First-principles data

When Cd₂HgZnSe₄ [Imm2] is calculated with r2SCAN0 (remark: doubtful: it includes the strain energy of another functional's geometry), the ΔE relative to the Amm2 configuration is -1.132 meV atom⁻¹. We ran GFN1-xTB (tight binding) on Ga₄As₃Bi [Amm2] (Imm2 ordered phase) and found that its ΔE relative to the Amm2 configuration is 0.001 meV atom⁻¹. When Ta₂V₂CrRh [Cm] is calculated with mBEEF (remark: doubtful: it includes the strain energy of another functional's geometry), the ΔE relative to the Amm2 configuration is 10.87 meV atom⁻¹. We ran LDA (VWN) on RhNiCu₂Al₄ [Imma] (remark: doubtful: it includes the strain energy of another functional's geometry) and found that its ΔE relative to the Amm2 configuration is -0.179 meV atom⁻¹. When Nb₃VAu₂ [P1] is calculated with HSE06 hybrid DFT (remark: doubtful: it includes the strain energy of another functional's geometry), the ΔE relative to the Amm2 configuration is 11.23 meV atom⁻¹. We ran r2SCAN-L on Ba₂Mg₆Si₂Ge [Cm] (remark: doubtful: it includes the strain energy of another functional's geometry) and found that its ΔE relative to the Amm2 configuration is 0.080 meV atom⁻¹. When Ti₃Ir₂NiIn₂Si [Amm2] (Pm ordered phase, 30% dissimilar pairs) is calculated with HSE06 hybrid DFT (remark: doubtful: it includes the strain energy of another functional's geometry), the ΔE relative to the Amm2 configuration is -0.014 meV atom⁻¹. We ran DFT (PBEsol) on GaAl₃P₂As₂ [C2] and found that its ΔE relative to the Amm2 configuration is -0.037 meV atom⁻¹. When RuPd₃Ir₂Si₃ [Ima2] is calculated with TM (remark: doubtful: it includes the strain energy of another functional's geometry), the ΔE relative to the Amm2 configuration is 1.695 meV atom⁻¹. When FeRuGa [P2₁/m] is calculated with MACE-MPA-0 (machine-learned potential), the ΔE relative to the Amm2 configuration is -52.86 meV atom⁻¹. When RbScGaF₇ [Immm] is calculated with BLYP (remark: doubtful: it includes the strain energy of another functional's geometry), the ΔE relative to the Amm2 configuration is -9.405 meV atom⁻¹. We ran PET-OMat-S (machine-learned potential) on FeCoB2 [P21/m] (P21/m order with 60% unlike pairs) and found that its ΔE relative to the Amm2 configuration is 3.947 meV atom⁻¹.